Computed values

[r²SCAN on r²SCAN+rVV10 geometries] 2H-MoS2:F (P63/mmc, [F] = 3.7×10²⁰ cm⁻³, 1% of S sites), layered bulk, q = 0 dopants in a periodic supercell, cell fixed at the host r2SCAN+rVV10 lattice, dopant site m, spin-orbit coupling not included (remark: not checked against measurements; another form is close in energy, and other methods may prefer it; other states lie between the host-like edges): calculated shift in bandgap energy from the undoped to the doped crystal (host-like band edges) = -0.004 eV
[r²SCAN+rVV10] Al2SbAs [P-4m2], interstitial Ni, an ordered alloy: d_min(Ni–Al), q = +2 = 2.69 Å
[DFT (r2SCAN)] amorphous In-Ga-Zn-O (In:Ga:Zn = 5:1:6), O atom (bonded to 1 Ga and 2 Zn; to 1 In, 1 Ga and 1 Zn without the defect; 2.75 Å from the defect) at an O vacancy holding one H (charge -1; as H on metal; the missing O was bonded to 2 In and 2 Zn; nearest metals Zn at 1.8 Å, In at 1.9 Å, In at 1.9 Å, Zn at 2.5 Å and Zn at 3.1 Å) (remark: not checked against measurements; a learned potential made the glass; the structure isn't a minimum in HSE06; metals trap two of the electrons, and in HSE06 such forms are almost never as stable as charge +1; without the cell's charged background, about 0.2 eV higher per unit of positive charge; with the core hole its sign may differ): initial-state O 1s binding energy relative to the average for oxygen in the defect-free film = -0.20 eV, initial-state ΔBE(O 1s) vs. the same atom without the defect = 0.14 eV
[r²SCAN-D4/SMD//B3LYP-D4] aqueous acid attack by H3O⁺ on cluster-modeled low-k organosilicate (Si(CH3)(OH)2-OH) with hydrolytic Si-O bond rupture, 3 extra explicit H2O, [etchant] = 1 M, associative pathway (remark: this method missed its lab check; in ωB97M-V/SMD it lies below a neighboring minimum, so is no barrier from that side; probably too high, as the hydronium must stay beside the bond): Gibbs free energy of the first transition state (Si-O bond formation and H transfer) relative to the separated reactants at 25 °C = 68.0 kJ mol⁻¹, ΔG(separated reactants → TS2) for Si–O bond cleavage with transfer of hydrogen at 25 °C = 65.6 kJ mol⁻¹
[DFT (r2SCAN)] w-aluminum nitride, Ge_Al-Hf_Al associate, lowest-energy configuration for each charge state (remark: not checked against measurements): lowest principal value of the elastic dipole tensor for q = -1, EF = E_VBM (positive = expansive) = 12.1 eV, second-largest principal value of the elastic dipole tensor Pij at q = -1 with the Fermi level at the valence band edge (positive sign for expansion) = 23.5 eV, highest elastic dipole principal value for the defect with charge -1, Fermi level at the top of the valence band (expansion positive) = 26.5 eV
[DFT (r2SCAN)] amorphous indium-gallium oxide (1:1 In:Ga), 13 O atoms (those within 4 Å of the defect) at an O vacancy (charge +2; the missing O was bonded to 2 In and 1 Ga; nearest metals In at 2.1 Å, In at 2.7 Å, Ga at 3.0 Å, Ga at 3.0 Å and Ga at 3.2 Å) (remark: not checked against measurements; a learned potential made the glass; includes a lasting rearrangement of the glass; without the cell's charged background, about 0.2 eV higher per unit of positive charge): average initial-state O 1s core-level binding energy shift relative to the same atoms in the defect-free structure = -0.07 eV
[RPBE on rescaled r²SCAN geometries] Cu [Fm-3m], Ir-N pair (Ir on Cu's site and interstitial N), 108-site supercell, 4.07 Å apart, sharing 1 host neighbour, N beside 6 Cu (remark: not checked against measurements; may not be converged with the k-mesh): Eb (positive if bound) = 0.011 eV
[DFT (r2SCAN)] hafnium diboride [P6/mmm], AlB2-type phase, under pure shear stress on (0001) along [1-100]: relative change in shear-plane spacing at 21% shear strain = 5.7 %
[r²SCAN-D4//ωB97X-D3(BJ)] protonolysis reaction In(CH3)3 + (CH3)3CNH2 → In((CH3)3CNH)(CH3)2 + CH4 in the gas phase: 298 K reaction enthalpy = -50.8 kJ mol⁻¹
[detailed balance with unit sticking on rev-vdW-DF2] SiCl3I(ads) on CoSi2(110) with Co/Si termination (remark: this method missed its lab check on binding energies): log10 of the rate constant for desorption in s⁻¹ at 200 °C = 9.8, log10 of the rate constant for desorption in s⁻¹ at 300 °C = 10.9, log10 of the rate constant for desorption in s⁻¹ at 400 °C = 11.7
[r²SCAN+rVV10] O vacancy near the interface of amorphous Al2O3 on monolayer MoS2, 4.4 Å deep in the a-Al2O3 layer measured from interface 1, bonded to 3 Al (remark: one site in one model; one charge is only metastable; not converged with the cell's size; the same calculation in HSE06 missed its lab check): (+1/0) charge transition level above the VBM of monolayer MoS2 = 2.20 eV
[DD-r²SCAN] alpha-quartz SiO2 [P3221], Al on Si's site next to interstitial F, net spin 1 μB at charge +1 and 0 μB at charge 0 (remark: the same atoms are lower as another defect): (0/+) defect level above the top of the valence band = 1.72 eV, (0/+) defect level below the bottom of the conduction band = 8.86 eV
[DD-RSH-CAM] HZO [P-1], Er_Zr defect, alloy with ordered site occupancies (remark: a charge may not be stable; a further charge may be stable; this method missed its lab check): most positive thermodynamically stable charge state = 1 e
[DFT-PBEsol] LaLuO3 perovskite, (111)-oriented film under -2% biaxial strain, space group P21/c (remark: not checked against measurements): lowest Γ-point optical phonon frequency (20-atom cell, no LO-TO splitting) = 77 1/cm, highest optical phonon frequency at q = 0 (20-atom cell, no non-analytical correction) = 653 1/cm
[PBEsol on HSE06 geometries] 4H-SiC [P63mc], Al on Si's site next to Al on Si's site, 4H polytype, charge -1, spin 1/2, on the hexagonal site of Si and the hexagonal site of Si, about Cs symmetry, nucleus: Al with 4 C at 1.96 to 2.01 Å, part of the defect, 2.0 Å from the atom with the most spin, mean of 2 alike: e²qQ/h of ²⁷Al = 6.41 MHz, spin-up minus spin-down electron count in the atom's Voronoi cell = 0.026 electrons
[DFT (r2SCAN)] amorphous In-Ga-Zn-O (In:Ga:Zn = 1:2:1), O atom (bonded to 1 Ga and 2 Zn; 3.16 Å from the defect) at an O vacancy (charge +2; the missing O was bonded to 1 In and 2 Ga; nearest metals Ga at 2.0 Å, In at 2.4 Å, Ga at 3.0 Å, Ga at 3.1 Å and Ga at 3.2 Å) (remark: such values missed their lab check; a learned potential made the glass): ¹⁷O QCC (C_Q) = 3.99 MHz, quadrupolar asymmetry parameter ηQ = 0.82